Computed values

Compound  Space group  Method  Result
In6Ga2NAs7  P1  PET-OMat-S (machine-learned potential)  V/N 23.9 Å³/atom
InGa3TeSe3  P3m1  HSE06+D3(BJ)  calculated largest Eg near the Fermi energy 1.217 eV; calculated energy gap between occupied and unoccupied states 1.217 eV